We ran r²SCAN on beryllium hopping between interstitial positions in titanium aluminum nitride Ti2AlN in P63/mmc, no. 194 (remark: not checked against measurements) and found that its activation energy for migration within the (001) plane is 0.94 eV, its upper bound on the 3D migration barrier is 4.74 eV and its dissolution energy of Be at the rate-limiting saddle point (reference: bulk beryllium) is 1.97 eV.
We ran GGA-PBEsol on diffusion of the pair of substitutional B and a vacancy on Si sites along the (110) twin boundary in MnP-type NiSi (remark: not checked against measurements; a path might leave an antisite behind) and found that its migration barrier along [001] is 1.32 eV, its migration barrier along [1-10] is 1.32 eV, its migration barrier along the easiest direction, referenced to bulk is 0.39 eV and its migration barrier in the easiest direction minus the bulk's, plus the segregation energy is -0.67 eV.